First-principles data

La2O3(0001) [P-3m1]/In2Ge2O7(110) [C2/m] heterostructure | r2SCAN+rVV10 with HSE06 band edges | valence band offset (La2O3 relative to In2Ge2O7) 1.71 eV | conduction band offset (La2O3 relative to In2Ge2O7) 3.11 eV
XeF2(101) [I4/mmm]/Xe(100) [Fm-3m] heterostructure | r2SCAN+rVV10 with HSE06 band edges | valence band offset (XeF2 relative to Xe) -0.406 eV | conduction band offset (XeF2 relative to Xe) -3.50 eV
Ama2 Sr2SnS4(100) on F-43m InP(110) | r2SCAN+rVV10 with HSE06 band edges | valence band offset (Sr2SnS4 relative to InP) -1.58 eV | conduction band offset (Sr2SnS4 relative to InP) 0.622 eV
BaO2(001) [I4/mmm]/BeS(110) [F-43m] heterostructure | r2SCAN+rVV10 with HSE06 band edges | valence band offset (BaO2 relative to BeS) 1.63 eV | conduction band offset (BaO2 relative to BeS) 1.41 eV
Bi2SiO5(100) [Cmc2_1]/Rh2O3(100) [Pbcn] heterostructure | r2SCAN+rVV10 with HSE06 band edges | valence band offset (Bi2SiO5 relative to Rh2O3) -1.12 eV | conduction band offset (Bi2SiO5 relative to Rh2O3) 0.0577 eV
WS2(0001) [P6_3/mmc]/MoSe2(0001) [P6_3/mmc] heterostructure, coincidence cell 2 | r2SCAN+rVV10 with HSE06 band edges | valence band offset (WS2 relative to MoSe2) -0.267 eV | conduction band offset (WS2 relative to MoSe2) -0.165 eV
ScAlN2(100) [Pmc2_1] [wurtzite (11-20)]/SrMg2Sb2(10-11) [P-3m1] heterostructure | r2SCAN+rVV10 with HSE06 band edges | valence band offset (ScAlN2 relative to SrMg2Sb2) -0.840 eV | conduction band offset (ScAlN2 relative to SrMg2Sb2) 2.08 eV
BaTe2(101) [I4/mcm]/SrO(100) [Fm-3m] heterostructure, coincidence cell 2 | r2SCAN+rVV10 with HSE06 band edges | valence band offset (BaTe2 relative to SrO) 2.36 eV | conduction band offset (BaTe2 relative to SrO) -1.34 eV